- one nitrogen atom introduced into the amorphous TaC structure, avg. across cells: r²SCAN (remark: not checked against measurements; the glass itself settled at a site, which makes this unsure; a cell of the glass isn't fully settled; the settled glass's own saddles weren't calculated, which makes the barrier unsure; a most stable site has a host atom moved to another place, and a lower one may have been missed; the chain of hops may not join up in DFT; a site's energy may be too low, if the glass itself settled; an unconverged hop may be higher; a learned potential made the glass) ΔE$_{ZPE}$ for the activation energy of diffusion 0.00 eV